Calculated properties

crystal; space group; method; r2SCAN electron-phonon resistivity at 300 K in the lowest-resistivity direction [uOhm cm]; r2SCAN electrical resistivity anisotropy ratio (max/min); phonon contribution to the resistivity at 77 K (Ziman formula, r2SCAN meta-GGA) [uOhm cm]; phonon-limited (1/ρ)(dρ/dT) at T = 300 K from r2SCAN [% per K]; Drude mean free time of electrons at 300 K from the r2SCAN functional [fs]; plasma energy ħω_p (r2SCAN) [eV]
LiPdH; No. 123; DFT-r2SCAN; 2.75; 1.71; 0.37; 0.537; 28.1; 6.76
half-Heusler MgPtSb; -; DFT-r2SCAN; 11.71; 1; 2.15; 0.35; 10.6; 6.28